Calculated properties

Q: What does ωB97X-D3(BJ) give for gaseous TaCl5(SMe2)⁻ (doublet, anion of: pentachloro(dimethyl sulfide)tantalum)?
A: The Hirshfeld charge on the Ta atom is 0.35 e, the least positive Hirshfeld charge on one Cl atom is -0.33 e, the most positive Hirshfeld charge on one Cl atom is -0.25 e, the Hirshfeld charge on the dimethyl sulfide ligand is 0.10 e, the Hirshfeld spin population on the Ta atom is 0.75 and the lowest Hirshfeld spin population on one Cl atom is 0.00.

Q: What does r²SCAN+rVV10 give for the reaction BH3(g) + H* → BH2* + H2(g) (exchange with a surface group; the two bonds swap partners) at a surface Ge atom on Ge(111) surface with H termination (1.25 nm² cell) (remark: not checked against measurements)?
A: The reaction energy (from the separated reactants to the separated products) is -0.06 eV.

Q: What does r²SCAN+rVV10 give for EtNH2 adsorbed on bare TiN(100) (coverage 0.86 per nm², intact)?
A: The deformation energy of the surface is 0.07 eV, the deformation energy of the adsorbate is 0.01 eV, the interaction energy of the deformed adsorbate and surface is -1.23 eV and the nonlocal dispersion term of the adsorption energy is -0.27 eV.

Task: estimate the PBEsol result for Hf0.5Zr0.5O2:C (Pca2₁, C on 3.12% of cation sites) (stress-free, one quasi-random Zr16Hf15CO64 cell) (remark: not checked against measurements).
Answer: mean optical permittivity 5.24

Q: What does scalar-relativistic Hartree-Fock give for a free pair of neutral oxygen and lead atoms (lowest electronic state found, head-on collision, by centre-of-mass energy) (remark: not checked against measurements)?
A: The distance of closest approach (at 300 eV) is 0.726 Å, the distance of closest approach (at 1000 eV) is 0.507 Å and the distance of closest approach (at 3000 eV) is 0.3409 Å.

Task: estimate the ωB97M-V/C-PCM//B3LYP-D4 result for the aqueous cleavage of the Si-N bond of Si(NH2)3-NHCH3 (a cluster model of SiCN) by OH⁻ (3 further explicit waters, etchant at 1 mol/L, associative path) (remark: this method missed its lab check; the change with temperature is unreliable; ωB97M-V's Si-N barriers are far below those from measured etch rates).
Answer: log10 of the Eyring rate per bond in s⁻¹ (80 °C, 1 mol/L of etchant) -0.8

Q: What does transition-state theory on optB88-vdW//r²SCAN+rVV10 give for SiH4 adsorbed on amorphous Si2N2O substrate exposing 1.7 NH2, 3.4 OH and 3.4 NH sites per square nanometer (1.18 nm² cell, gas at 10 Pa) (remark: not checked against measurements; one patch of a glass that a learned potential made; the slab has a lower form)?
A: The log10 of the equilibrium fractional coverage by the intact molecule, ignoring reactions (250 °C) is -7.5.

Task: estimate the PBE0-D3(BJ) result for gaseous Sn(OiPr)4.
Answer: Sn-O distance (centre to ligand) 1.952 Å, intrinsic atomic orbital charge on the central Sn 1.76 e and Bader charge on the central Sn 2.45 e

Task: estimate the r²SCAN+rVV10 result for a freestanding (111)-oriented monoclinic Hf0.5Zr0.5O2 (P21/c) thin film with a thickness of 5 cation layers (Hf and Zr in alternate planes, 2×1 cell, bare) (remark: not checked against measurements).
Answer: mean cation Bader charge in cation layer 1 (counted from the surface, mean of both faces) 2.62 e, mean cation Bader charge in cation layer 2 (counted from the surface, mean of both faces) 2.66 e and mean cation Bader charge in cation layer 3 (counted from the surface, mean of both faces) 2.66 e

Task: estimate the ωB97M-V//ωB97X-D3(BJ) result for the gas-phase ion-pair formation e⁻ + WCpH2 → WCpH⁺ + H⁻ + e⁻ (remark: not checked against measurements; a ground state's spin is unsure).
Answer: thermochemical threshold energy at 0 K 8.66 eV

Task: estimate the CCSD(T) with measured sublimation enthalpies and rev-vdW-DF2's formation energy of the solid result for the reaction 2 Ni(CO)4(g) + SiH4(g) → Ni2Si(s) + 8 CO(g) + 2 H2(g).
Answer: reaction enthalpy at 298 K 1.79 eV

Task: estimate the r²SCAN+rVV10 result for polar orthorhombic (Pca21) ZrO2 with Y on 6.25% of the cation sites and compensating vacancies on 1.56% of the O sites, with the dopants filling adjacent cation planes in turn, normal to the polar phase's b axis (stress-free, Zr30Y2O63 cell, uniform polarization reversal with the polar and spacer layers swapping roles) (remark: not checked against measurements).
Answer: switching barrier 28.5 meV per formula unit, energy of the reversed state relative to the start, with the dopants left in place 9.7 meV per formula unit and spontaneous polarization (half the charge switched along c) 48.0 μC/cm²